First-principles data

Compound & Symmetry & Case & Method & Result \\
\hline
Sr$_6$PdZn & P-31c & cobalt dopant on a palladium site ($\mathrm{Co_{Pd}}$), substitution level 1/4 & r2SCAN meta-GGA & a 7.576 Å; c-axis lattice parameter 14.54 Å; average nearest-neighbor distance at the 6-coordinate dopant site 2.928 Å; relative change in mean atomic volume -1.037 % \\
Ba$_3$RhC$_3$N$_3$ & P6$_3$/m & aluminum dopant on a carbon site ($\mathrm{Al_{C}}$), substitution level 1/12 & r2SCAN+D3(BJ) & max. atomic spin moment m$_s$ 0.031 μB \\
Sr3Zn2Sn4 & C2/m & (110) surface, 8.7 Å film & PET-MAD-S 1.6 (machine-learned potential) & specific surface energy 0.64 J/m² \\
Zr3ZnIn2 & P4/mmm & (110) surface, 6.5 Å film & HSE06 hybrid DFT & mean density of states in a window of roughly ±0.2 eV centred on E$_F$ 0.755 states/eV per atom \\